- Pd4S (P-42_1c, No. 114): r²SCAN ρa(300 K) 48 μΩ-cm, ρ (I ∥ c) at 300 K 100 μΩ-cm
- TiP-type HfAs (P6_3/mmc, No. 194): r²SCAN ρa(300 K) 32 μΩ-cm, ρ (I ∥ c) at 300 K 55 μΩ-cm
- HfVSi (P4/nmm, No. 129): r²SCAN ρa(300 K) 12 μΩ-cm, ρ (I ∥ c) at 300 K 28 μΩ-cm
- LiN (Immm, No. 71): r²SCAN ρa(300 K) 10 μΩ-cm, resistivity ρb at T = 300 K 60 μΩ-cm, ρ (I ∥ c) at 300 K 51 μΩ-cm
- MgRuSn4 (I4/mcm): r²SCAN ρa(300 K) 79 μΩ-cm, ρ (I ∥ c) at 300 K 15 μΩ-cm
- BaSrPdAg (Amm2, No. 38): r²SCAN ρa(300 K) 15 μΩ-cm, resistivity ρb at T = 300 K 20 μΩ-cm, ρ (I ∥ c) at 300 K 24 μΩ-cm
- Y3GaSi3 (Imm2, No. 44): r²SCAN ρa(300 K) 18 μΩ-cm, resistivity ρb at T = 300 K 54 μΩ-cm, ρ (I ∥ c) at 300 K 47 μΩ-cm
- NiPd (C2/m): GGA-PBEsol ρa(300 K) 3.5 μΩ-cm, resistivity ρb at T = 300 K 2.5 μΩ-cm, ρ (I ∥ c) at 300 K 3.0 μΩ-cm
- ScSi3 (Cmcm, No. 63): r²SCAN ρa(300 K) 16 μΩ-cm, resistivity ρb at T = 300 K 39 μΩ-cm, ρ (I ∥ c) at 300 K 15 μΩ-cm
- Pd2CuZn3 (P4/mmm, No. 123): r²SCAN ρa(300 K) 6.2 μΩ-cm, ρ (I ∥ c) at 300 K 5.4 μΩ-cm
- ZnAl3 (R-3m, No. 166): r²SCAN ρa(300 K) 3.7 μΩ-cm, ρ (I ∥ c) at 300 K 3.9 μΩ-cm
- CaAu2 (Imma, No. 74): r²SCAN ρa(300 K) 10 μΩ-cm, resistivity ρb at T = 300 K 19 μΩ-cm, ρ (I ∥ c) at 300 K 13 μΩ-cm
- Cu2GeTe3 (Imm2, No. 44): PBEsol+SOC ρa(300 K) 58 μΩ-cm, resistivity ρb at T = 300 K 87 μΩ-cm, ρ (I ∥ c) at 300 K 88 μΩ-cm [observed: Cu2GeTe3 (phase not stated): resistivity = 256.4 μΩ cm (298 K, conductivity, metallic compound), resistivity = 256.4 μΩ cm (conductivity, metallic conduction)]
- MnCoAl2 (P4/mmm): GGA-PBEsol ρa(300 K) 10 μΩ-cm, ρ (I ∥ c) at 300 K 9.1 μΩ-cm
- TiAl3 (P6_3/mmc, No. 194): r²SCAN ρa(300 K) 25 μΩ-cm, ρ (I ∥ c) at 300 K 20 μΩ-cm [observed: TiAl3 (phase not stated): resistivity = 16.5 μΩ cm (fused sample)]
- ordered Fe3Ge0.5Si0.5 (P4/mmm, No. 123): GGA-PBEsol ρa(300 K) 28 μΩ-cm, ρ (I ∥ c) at 300 K 30 μΩ-cm
- TiMnAl2 (P4/mmm): GGA-PBEsol ρa(300 K) 20 μΩ-cm, ρ (I ∥ c) at 300 K 22 μΩ-cm
- Co5Ni (Amm2, No. 38): GGA-PBEsol ρa(300 K) 3.2 μΩ-cm, resistivity ρb at T = 300 K 2.3 μΩ-cm, ρ (I ∥ c) at 300 K 2.4 μΩ-cm
- MoPt2-type WPt2: r²SCAN ρa(300 K) 9.3 μΩ-cm, resistivity ρb at T = 300 K 20 μΩ-cm, ρ (I ∥ c) at 300 K 37 μΩ-cm
- ZrMoSi (Pnma, No. 62): r²SCAN ρa(300 K) 33 μΩ-cm, resistivity ρb at T = 300 K 53 μΩ-cm, ρ (I ∥ c) at 300 K 40 μΩ-cm
- WAl5 (P6_322, No. 182): r²SCAN ρa(300 K) 9.7 μΩ-cm, ρ (I ∥ c) at 300 K 14 μΩ-cm
- YPtSn (P-62m, No. 189): PBEsol+SOC ρa(300 K) 54 μΩ-cm, ρ (I ∥ c) at 300 K 20 μΩ-cm
- Hf2V3Co (R-3m): PBEsol+SOC ρa(300 K) 48 μΩ-cm, ρ (I ∥ c) at 300 K 39 μΩ-cm
- ordered Hf0.5Ti0.5N (R-3m, No. 166): r²SCAN ρa(300 K) 21 μΩ-cm, ρ (I ∥ c) at 300 K 25 μΩ-cm